Computed values

Calculations on La5NiO16Re3 (P-1, #2) with r²SCAN+U yield an electron effective mass of 13.00 m_0.
Calculations on AgAs2La (Fmm2, #42) with r²SCAN yield an interband part of Im ε(ω) at a photon energy of 0.5 eV of 3.2, an interband part of Im ε(ω) at a photon energy of 0.75 eV of 6.8, an interband part of Im ε(ω) at a photon energy of 1 eV of 11, an interband part of Im ε(ω) at a photon energy of 1.25 eV of 10, an interband part of Im ε(ω) at a photon energy of 1.5 eV of 9.2 and an interband part of Im ε(ω) at a photon energy of 2 eV of 12.
Calculations on GaNiRh2 (P4/mmm, #123) with r²SCAN yield an interband part of Im ε(ω) at a photon energy of 0.5 eV of 41, an interband part of Im ε(ω) at a photon energy of 0.75 eV of 36, an interband part of Im ε(ω) at a photon energy of 1 eV of 35, an interband part of Im ε(ω) at a photon energy of 1.25 eV of 35, an interband part of Im ε(ω) at a photon energy of 1.5 eV of 28 and an interband part of Im ε(ω) at a photon energy of 2 eV of 28.
Calculations on Pr2WC2 (P42/mnm) with r²SCAN yield an ωp of 2.36 eV, a Fermi velocity vF (rms) of 2.56 ×10⁵ m/s, a ρ0λ product of 25.8 ×10⁻¹⁶ Ω m², a minimum plasma frequency of 1.51 eV, a maximum plasma energy ħω_p of 2.68 eV and a ρ0λ along the best axis of 20.9 ×10⁻¹⁶ Ω m².